formula & space group & case & theory & remark & result & measured \\
\hline
Cu3AsS2Se2 & Fmm2 & Sn substituting for As, 1 in 4 & SG4 & - & mean density of states in a window of roughly ±0.4 eV centred on E$_{F}$ 0.379 states/eV per atom & - \\
Pt5Ni4Cu & P4/mmm & (110) surface, 3.8 Å film & LDA & - & WF 5.48 eV & - \\
TiNi2Ga & P4/mmm & - & HSE12+SOC & - & calculated VBM–CBM gap 0.00 eV & - \\
BaIrGe$_{3}$ & I4mm & - & SG4 & - & mean density of states in a window of roughly ±0.4 eV centred on E$_{F}$ 0.385 states/eV per atom & - \\
Sc$_{5}$RhAu$_{4}$ & P4/mmm & (110) surface, 9.4 Å thick & HSE12s & - & WF 3.74 eV & - \\
ordered RbI$_{1.75}$Cl$_{0.25}$ & Amm2 & - & r2SCAN+rVV10 & - & m$_{e}$* 0.75 m0 & - \\
ordered AlP$_{0.25}$As$_{0.25}$Sb$_{0.5}$ & P3m1 & (11$\bar{2}$0) surface, 8.3 Å thick & r²SCAN & - & ionisation energy 5.34 eV & - \\
WAg & Cmme & (001) surface, 9.3 Å thick & r²SCAN & - & mean density of states in a window of roughly ±0.2 eV centred on E$_{F}$ 0.566 states/eV per atom & - \\
chalcopyrite CuGaS$_{2}$ & - & Cu-site Ru ($\mathrm{Ru_{Cu}}$), 1 out of 10 & PBEsol & - & calculated widest gap in the density of states around E$_{F}$ 0.359 eV; calculated gap between the highest occupied and lowest unoccupied levels 0.359 eV & undoped CuGaS2 (chalcopyrite, I-42d): band gap = 2.4 eV (direct) \\
NaRhSe$_{2}$ & R$\bar{3}$m & neutral Rh antisite on the Na site ($\mathrm{Rh_{Na}}$), 28-site supercell, all Δμ = 0 relative to the elemental phases & r²SCAN & - & defect formation energy 3.29 eV & - \\
PtMn & P4/mmm & Pt-site Ir ($\mathrm{Ir_{Pt}}$), 1 out of 16 & MS0 & doubtful: the run may have ended in a false, metastable or unconverged electronic or spin state & mean density of states in a window of roughly ±0.4 eV centred on E$_{F}$ 0.516 states/eV per atom; maximum site-projected spin moment 3.851 Bohr magnetons & - \\
Mg$_{4}$Rh$_{3}$Ni & R$\bar{3}$m & neutral Rh antisite on the Ni site ($\mathrm{Rh_{Ni}}$), supercell of 32 atoms & HISS & - & mean density of states in a window of roughly ±0.4 eV centred on E$_{F}$ 0.341 states/eV per atom & - \\
HfWO4 & I41md & (110) surface, 9.6 Å film & r²SCAN & - & electron affinity 4.27 eV & - \\
HfSeTe & P3m1 & Br substituting for Se (site 1 of 4), 1 in 16 & BEEF-vdW & - & mean density of states in a window of roughly ±0.4 eV centred on E$_{F}$ 0.286 states/eV per atom & - \\
Hf$_{4}$Se & I$\bar{4}$2d & (100) surface, 12.4 Å thick & HSE06 & doubtful: it includes the strain energy of another functional's geometry & specific surface energy 1.64 J m-2 & - \\
In8As7Sb & P-4m2 & - & HSE06 & - & calculated widest gap in the density of states around E$_{F}$ 0.274 eV; calculated gap between the highest occupied and lowest unoccupied levels 0.274 eV & - \\